Calculated properties

## LiLaYC3O9F (No. 156)
DFT-PBEsol results
remark: doubtful: the cell and its end members may not have kept one structure
ΔE_mix vs. P-6m2 LiLa2C3O9F and P-6m2 LiY2C3O9F: 3.355 meV per atom